formula, space group, case, theory, result
tetragonal Fe2CoNi(110) slab, "P4/mmm, no. 123", 6.8 Å film, WC, DOS within ~0.2 eV of EF 1.277 states/eV per atom; degree of spin polarisation around EF -24.08 %; largest atomic spin magnetic moment 2.705 μ_B
monoclinic SnCuO2, "Pm, no. 6", -, PBE, DOS within ~0.4 eV of EF 0.389 states/eV per atom